| Crystal | Symmetry | Theory | Result |
|---|---|---|---|
| Mo₂SeTe₃ | P3m1 | r2SCAN+rVV10 | formation energy -0.39 eV/atom |
| anatase-type ZrO2 | I41/amd | PBEsol | energy relative to the fluorite structure 3.46 meV/atom |